Simulation summary

Compound  Symmetry  System  Theory  Remark  Electron affinity [eV]
SnP2S6  R3  (0001) surface, ending in 3 S over P, from the bulk band edges  r²SCAN+rVV10  -  4.93
trigonal Ba2CaTe3(10-10) surface  P-3m1  terminated by BaTe over CaTe, from the bulk band edges  HSE06  -  3.07
Ba2BiIrO6  P-1  (110) surface, ending in 2 O over BiIr, from the bulk band edges  HSE06  -  4.49
tetragonal BeZnSn2As4(110) surface  I-42m  terminated by a half layer of As over BeZnAs2, from the bulk band edges  HSE06  -  4.54
orthorhombic KSrNb2O6F(001) surface  Immm  terminated by K over 2 O, from the bulk band edges  r²SCAN  -  2.30
K2AuSb  Cmcm  (110) surface, ending in half a plane of K over Sb, from the bulk band edges  r²SCAN+rVV10  -  1.37
tetragonal Zr3SnO8(112) surface  I-42m  terminated by 2 O over O, from the bulk band edges  HSE06  -  2.50
monoclinic PtP2S6(001) surface  C2  terminated by 3 S over P, from the bulk band edges  HSE06  -  4.83
half-Heusler HfIrSb(100) surface  -  terminated by a half layer of Ir over HfSb, from the bulk band edges  HSE06  -  2.91
SrMnO3  Pm-3m  (110) surface, ending in half a plane of O over SrMnO, from the bulk band edges  HSE06  -  5.37
tetragonal Ag2GaAlSe4(110) surface  I-4  terminated by Se over AgGa, from the bulk band edges  HSE06  -  4.29
tetragonal Cu2GaAlS4(101) surface  I-4  terminated by S over Ga, S and Al, from the bulk band edges  HSE06  -  3.58
rhombohedral indium fluoride (InF3)  R-3c  (01-12) slab, terminated by a half layer of F over F and In, from the bulk band edges  HSE06  -  6.03
NiV2O6  C2/c  (11-1) surface, ending in O over V, from the bulk band edges  HSE06  -  5.43
CeRu4P12  Im-3  (110) surface, ending in half a plane of P over P, from the bulk band edges  r²SCAN  -  4.94
rhombohedral ZnNiO2(10-11) surface  R-3m  terminated by a half layer of Zn over O, from the bulk band edges  HSE06  -  1.95
IrGa3  P42/mnm  (111) surface, ending in half a plane of Ga over Ga, from the bulk band edges  HSE06  -  4.41
CO2  P42/mnm  (001) surface, ending in half a plane of CO2 over CO2, from the bulk band edges  r²SCAN+rVV10  -  1.44
tetragonal CdSb2(110) surface  I4122  terminated by a half layer of Cd over 2 Sb, from the bulk band edges  r²SCAN+rVV10  -  4.33
orthorhombic Ca2Ga2O5(110) surface  Ima2  terminated by a half layer of Ga over CaO, from the bulk band edges  r²SCAN  -  2.64
rhombohedral Ba3Lu4O9(01-12) surface  R32  terminated by BaO over O, from the bulk band edges  r²SCAN  -  0.39
Sr4OCl6  P63mc  (11-20) surface, ending in Cl (out of SrCl2) over SrCl (out of SrCl2) and Sr2OCl2, from the bulk band edges  r²SCAN+rVV10  -  1.38
rhombohedral Cu4SnP10(02-21) surface  R3m  terminated by a half layer of P over Cu3P, from the bulk band edges  r²SCAN  -  4.59
tetragonal Nb2RuPtSn2(001) surface  I-42d  terminated by RuPt over Nb2Sn2, from the bulk band edges  r²SCAN  -  3.81
tetragonal MgZn3Se4(001) surface  I-42m  terminated by a half layer of Zn over 2 Se, from the bulk band edges  r²SCAN  -  3.69
tetragonal lutetium pyrosilicate (Lu2Si2O7)  P43212  (101) slab, terminated by O over O, from the bulk band edges  r²SCAN  -  1.75
cobaltite (cobalt sulfarsenide)  -  (001) slab, terminated by S over Co, from the bulk band edges  HSE06  -  3.82
triclinic copper(II) hexafluoroantimonate (CuSb2F12)  P-1  (010) slab, terminated by 2 F (out of 6 F) over Sb, 4 F (out of 6 F) and Cu, from the bulk band edges  r²SCAN+rVV10  -  8.33
CsDyMo2O8  P2/c  (101) surface, ending in O over O and 2 O, from the bulk band edges  r²SCAN  4f levels left out  3.88
Zr(SeO3)2  P21/c  (011) surface, ending in O over Se and O, from the bulk band edges  HSE06  -  3.50
nowackiite (Cu6Zn3As4S12)  -  (11-20) slab, terminated by S over Cu and ZnS, from the bulk band edges  r²SCAN  -  4.26
HfTi3O8  P-1  (10-2) surface, ending in HfTiO6 over 2 Ti, from the bulk band edges  r²SCAN  -  4.03